DFT results

r2SCAN run on CuPdSr2As2 [P-6m2] (remark: doubtful) finished: average DOS within approximately ±0.4 eV of the Fermi level = 0.262 states/eV per atom
r²SCAN+rVV10 run on SnPd5Se [P4/mmm], neutral Pd-site vacancy (11-fold site), 28 atoms per supercell finished: average DOS within approximately ±0.4 eV of the Fermi level = 0.512 states/eV per atom